Calculated properties

At the DD-r2SCAN level, C on the O site next to the O vacancy in m-HfO2 (first O site 4-coordinate by Hf, mean 2.20 Å, second O site 3-coordinate by Hf, mean 2.08 Å, spin-only moments 1 μB (charge +3) and 0 μB (charge +2), charge +3 in a higher-lying local minimum) (remark: it has rearranged away from the named sites; one charge is never the lowest (negative U); such values missed their lab check) shows an E_em for electron capture at q = +3 (vertical, if radiative) of 3.00 eV and an optical ionization energy (vertical) for electron detrapping from charge +2 of 5.11 eV.